Computed values

A (001)-cut slab of SrBa (approximately 10 Å thick, with Eu on the outermost Sr sites) was studied in r2SCAN, where its net spin moment equals 1.8 μB per atom. The (11-20) surface of CoPt3Cu3 [R3m] (6.6 Å film) was studied in LDA, where its net spin moment equals 0.2 μB per atom. The (101) surface of Sm2Ti2O5S2 [I4/mmm] (11.2 Å film) was studied in PBEsol, where its net spin moment equals 0.9 μB per atom. Within PBEsol, a (010)-cut slab of NiPt5 (approximately 12 Å thick, with Pd on the outermost Pt sites) (remark: doubtful) is found to have a net spin moment of 0.3 μB per atom. The (100) facet of Ni3Fe2Mn [P4/nmm] (5.2 Å thick) was studied in LDA, where its net spin moment equals 1.8 μB per atom. A 2D sheet of Mn2NbS6 [C2/m] (thickness 1 layer) was studied in HSE06+D3(BJ) (remark: doubtful: the cells may be in different spin or electronic states, so their differences needn't come from the stated change), where its net spin moment equals 0.7 μB per atom. The (100) facet of Fe3S [I-4] (8.9 Å thick) was studied in r2SCAN, where its net spin moment equals 1.9 μB per atom. Ni6PtCo4Fe [Immm] was studied in PBEsol, where its net spin moment equals 1.2 μB per atom. The (010) facet of KMnF4 (potassium tetrafluoromanganate(III)) [P21/c] (3.8 Å thick) was studied in PBEsol, where its net spin moment equals 0.7 μB per atom. Ag3Ni3CoRu [P1] was studied in r2SCAN, where its net spin moment equals 0.7 μB per atom. Within HSE06, the (100) surface of Rb2AgVSe4 [Fddd] (4.4 Å film) is found to have a net spin moment of 0.2 μB per atom. Within HSE12s, the (100) facet of ZnCoIr2 [I-4m2] (7.4 Å thick) is found to have a net spin moment of 0.7 μB per atom.